the gas-phase reaction GaF3(OMe2) → GaF3 + Me2O was studied in ωB97M-V//PBE0-D3(BJ) (remark: this method missed its lab check), where its bond dissociation enthalpy at 298 K equals 124.7 kJ/mol, its Gibbs energy of reaction at 298 K and 1 bar equals 82 kJ/mol, its Gibbs energy of reaction at 500 K and 1 bar equals 51 kJ/mol and its Gibbs energy of reaction at 700 K and 1 bar equals 22 kJ/mol.

the gas-phase reaction SeHEt → SeH + Et was studied in ωB97M-V//PBE0-D3(BJ), where its bond dissociation enthalpy at 298 K equals 256.0 kJ/mol, its Gibbs energy of reaction at 298 K and 1 bar equals 210 kJ/mol, its Gibbs energy of reaction at 500 K and 1 bar equals 178 kJ/mol and its Gibbs energy of reaction at 700 K and 1 bar equals 146 kJ/mol.

the gas-phase reaction B(SiH3)Cl2 → B(SiH3)Cl + Cl was studied in CCSD(T)//PBE0-D3(BJ) (remark: not checked against measurements), where its bond dissociation enthalpy at 298 K equals 486.2 kJ/mol.

Within ωB97M-V//PBE0-D3(BJ), the gas-phase reaction CrBr3 → CrBr2 + Br is found to have a bond dissociation enthalpy at 298 K of 198.4 kJ/mol, a Gibbs energy of reaction at 298 K and 1 bar of 159 kJ/mol, a Gibbs energy of reaction at 500 K and 1 bar of 131 kJ/mol and a Gibbs energy of reaction at 700 K and 1 bar of 103 kJ/mol.

the gas-phase reaction Ti(NMe2)3(acac) → Ti(NMe2)2(acac) + NMe2 (acac: acetylacetonato) was studied in r2SCAN-D4//PBE0-D3(BJ) (remark: not checked against measurements), where its bond dissociation enthalpy at 298 K equals 216.1 kJ/mol.

Within PBE0-D3(BJ), the gas-phase reaction SiCpH3 → SiCpH2 + H is found to have a bond dissociation enthalpy at 298 K of 361.9 kJ/mol and a reaction entropy at 298 K and 1 bar of 123 J/(mol K).

Within ωB97M-V//PBE0-D3(BJ), the gas-phase reaction Ti(OMe)3(OtBu) → Ti(OMe)3 + OtBu (remark: not checked against measurements; unsure, as CCSD(T) disagrees) is found to have a bond dissociation enthalpy at 298 K of 385.4 kJ/mol, a Gibbs energy of reaction at 298 K and 1 bar of 322 kJ/mol, a Gibbs energy of reaction at 500 K and 1 bar of 276 kJ/mol and a Gibbs energy of reaction at 700 K and 1 bar of 230 kJ/mol.

the gas-phase reaction BiH2(NEt2) → BiH2 + NEt2 was studied in r2SCAN-D4//PBE0-D3(BJ) (remark: not checked against measurements), where its bond dissociation enthalpy at 298 K equals 136.8 kJ/mol.